clean Ir(111) single-crystal surface, ordered monolayer of the thiol C12H23F3S (R-SH → RS* + ½ H2, R = 12,12,12-trifluorododecyl), 4.49 molecules/nm², 2 per cell | r2SCAN+rVV10 on rev-vdW-DF2 geometries (remark: not checked against measurements) | WF of the uncoated surface: 5.64 eV
zero-bias MIM junction of FE Hf0.5Zr0.5O2(001) (Pca2_1) with W(110) on both sides, 8 cation planes thick, ordered alloy, bcc W strained to fit the film, single domain, polarization counted from cubic fluorite, with Ge in place of all the outermost cations at its top interface, polarized away from the top interface, at the interface that the polarization points away from | r2SCAN+rVV10 (remark: not checked against measurements; an interface reacted; the film reconstructed here) | interlayer spacing between the last cation layer of the film and the first electrode layer: 2.54 Å | buckling of the first electrode layer: 0.41 Å | electrode Bader charge (half nearest the interface): 7.44 e/nm² | mean QTAIM charge of the outermost O atoms in the film: -1.09 e | maximum O–cation rumpling at the film's termination (positive for O outward): 1.37 Å
the gas-phase protolysis SiH2INH2 + NH3 → SiH2(NH2)2 + HI | CCSD(T)//ωB97X-D3(BJ) | heat of reaction ΔH at 298 K: 25.1 kJ mol⁻¹
amorphous Ga2O3, Ga atom (bonded to 4 O; 2.85 Å from the defect) at interstitial H (charge -1; as H on metal; nearest metals Ga at 1.5 Å, Ga at 2.5 Å, Ga at 2.8 Å, Ga at 3.2 Å and Ga at 3.4 Å) | r²SCAN (remark: such values missed their lab check; a learned potential made the glass; usually not the lowest form at this charge) | NQCC C_Q for Ga-71: 32.6 MHz | quadrupolar asymmetry parameter η_Q: 0.43